[r2SCAN on r2SCAN+rVV10 geometries] (0001) face of beta-Si3N4 bearing 6.0 NH2 and 6.0 NH species per square nanometre, Cl atom (in Cl5H5HfN3Si2; bonded to Si; Cl-Si 2.04 Å; one of 4 alike) of the adsorbed product of the step Hf-N-H* + Si2Cl6 → Hf-N-Si(SiCl3)Cl2* + HCl (earlier: HfCl4 binds at N-H and loses Cl as HCl, then NH3 replaces the grafted group's Cl with NH2, releasing HCl (three times); SiCl3 = trichlorosilyl), adsorption density 0.67 nm⁻² (remark: the product may have lower forms): Cl Bader charge (ground state) = -0.73 e, Bader atomic charge q(Cl) in the core-hole final state, hole charge counted = 0.02 e, core-hole-induced increase in the adsorbate's Bader electron count (overestimates CT) = 0.11, range of initial-state Cl 2p3/2 core-level shifts among like atoms (max − min) = 0.96 eV
[r2SCAN on r2SCAN+rVV10 geometries] a-InGaZnO4 (6.9 OH/nm²), Cl atom (in Cl2Zr; bonded to Zr, and to Ga of the surface) of the adsorbed product of the step O-H* + O-ZrCl3* → (O)2ZrCl2* + HCl (earlier: ZrCl4 binds at O-H and loses Cl as HCl), adsorption density 0.86 nm⁻² (remark: one small patch, and a learned potential made the glass; the surface is metastable, as it has a lower form; the product may have lower forms): Cl Bader charge (ground state) = -0.71 e, Bader atomic charge q(Cl) in the core-hole final state, hole charge counted = 0.02 e, core-hole-induced increase in the adsorbate's Bader electron count (overestimates CT) = 0.26
[r2SCAN on r2SCAN+rVV10 geometries] pristine monoclinic ZrO2(-111), Cl atom (bonded to Si, and to Zr of the surface; one of 2 alike) of intact adsorbed SiCl4, adsorption density 0.75 nm⁻² (remark: at best metastable, as a reacted form is lower): Cl Bader charge (ground state) = -0.74 e, Bader atomic charge q(Cl) in the core-hole final state, hole charge counted = -0.02 e, core-hole-induced increase in the adsorbate's Bader electron count (overestimates CT) = 0.17, range of initial-state Cl 2p3/2 core-level shifts among like atoms (max − min) = 0.14 eV
[r2SCAN on r2SCAN+rVV10 geometries] clean Pd(111) surface, Cl atom (in Cl3Si; bonded to Si, and to Pd of the surface) of reacted SiHCl3 (split into Cl3Si (on Pd) and H (on Pd)), adsorption density 0.95 nm⁻² (remark: other products may be lower): Cl Bader charge (ground state) = -0.61 e, Bader atomic charge q(Cl) in the core-hole final state, hole charge counted = -0.05 e, core-hole-induced increase in the adsorbate's Bader electron count (overestimates CT) = 0.60